First-principles data

When AlGa₅As₆ [P3m1] is calculated with PBE+D3(BJ) (remark: doubtful: the gap is so narrow that the bands may be inverted), the hole mass (harmonic mean over directions) is 0.050 m_e.
We ran DFT-PBE on Al₂Sc₄GaN₇ [I4mm] (+2.25% biaxial strain in the (110) plane, other dimensions held) and found that its hole mass (harmonic mean over directions) is 0.362 m_e, its energy relative to the unstrained cell is 14.68 meV/atom and its mean in-plane stress, positive in tension is 9.507 GPa.
When ordered Sn₀.₂₅Ge₀.₇₅O₂ [P2] is calculated with optB88-vdW (remark: doubtful), the hole mass (harmonic mean over directions) is 0.671 m_e.
We ran LAK on α-cesium antimony chloride [P321] and found that its hole mass (harmonic mean over directions) is 0.828 m_e.
We ran DFT-PBEsol on Mg4Se3Te [P3m1] and found that its hole mass (harmonic mean over directions) is 0.498 m_e, its shear modulus (Hill average) is 13.39 GPa, its Young's modulus (Hill average) is 36.48 GPa, its elastic constant C11 is 64.28 GPa and its elastic constant C12 is 37.41 GPa.
We ran DFT-r2SCAN on HfAl₂BaO₆ [P4/mmm] and found that its hole mass (harmonic mean over directions) is 2.109 m_e.
We ran DFT-r2SCAN on Ga₂Sc₂YN₅ [Imm2] and found that its hole mass (harmonic mean over directions) is 0.440 m_e.
We ran DFT-PBEsol on ordered In₀.₅Ga₀.₅N [Cm] (-0.75% biaxial strain in the (010) plane) and found that its hole mass (harmonic mean over directions) is 0.195 m_e, its energy relative to the unstrained cell is 1.469 meV/atom and its mean in-plane stress, positive in tension is -2.227 GPa.
We ran rev-vdW-DF2 on ordered W₀.₅Mo₀.₅O₃ [P2₁/m] (+1% biaxial strain in the (001) plane) and found that its hole mass (harmonic mean over directions) is 1.820 m_e, its energy relative to the unstrained cell is 2.194 meV/atom and its mean in-plane stress, positive in tension is 2.830 GPa.
When Zn₃SSe₂ [Cmc2₁] is calculated with GLLB-SC, the hole mass (harmonic mean over directions) is 0.405 m_e.
We ran DFT (LDA) on ordered Sn₀.₅Si₀.₅O₂ [C2] (remark: doubtful) and found that its hole mass (harmonic mean over directions) is 6.421 m_e.
When BaSr3Si4N8 [Cm] (+3% biaxial strain in the (001) plane, other dimensions held) is calculated with DFT-PBEsol, the hole mass (harmonic mean over directions) is 0.837 m_e, the energy relative to the unstrained cell is 18.81 meV/atom and the mean in-plane stress, positive in tension is 6.814 GPa.
We ran DFT-r2SCAN on ordered SnS₁.₇₅Se₀.₂₅ [Cm] (remark: doubtful) and found that its hole mass (harmonic mean over directions) is 0.617 m_e.
We ran DFT-PBE on Cd6ZnS7 [I-4m2] (-3% biaxial strain in the (110) plane, other dimensions held) and found that its hole mass (harmonic mean over directions) is 0.336 m_e.
We ran DFT-PBE on ordered Mg₀.₅Cd₀.₅WO₄ [P2] (remark: doubtful) and found that its hole mass (harmonic mean over directions) is 2.334 m_e.
We ran vdW-DF2 on CdZn2SeTe2 [Cm] (+2.4% biaxial strain in the (010) plane, other dimensions held) (remark: doubtful) and found that its hole mass (harmonic mean over directions) is 0.102 m_e.